Simulation summary

1. clean (111) surface of copper in comparison with amorphous SiO2 bearing 4.1 OH per square nanometer, initial uptake of methoxo(methyl)bis(methylcyclopentadienyl)hafnium after the inhibitor butylphosphonic acid (100 Pa; a layer with a one-molecule gap in each cell wherever it stays), precursor pressure of 10 Pa: transition-state theory on r2SCAN+rVV10 (no better than guessing on published processes) (remark: this method missed its lab check on sticking probabilities; first steps on ideal surfaces, not a film's selectivity; one patch of a glass that a learned potential made; the reference surface relaxed to a lower form; the slab has a lower form; this approach missed its lab check on selectivity; uptake on Cu(111) may be too low; uptake on SiO2 is rough) log10[uptake rate on Cu(111) / uptake rate on SiO2] at 150 °C -20.4, log10[uptake rate on Cu(111) / uptake rate on SiO2] at 250 °C -16.4, log10[uptake rate on Cu(111) / uptake rate on SiO2] at 350 °C -13.7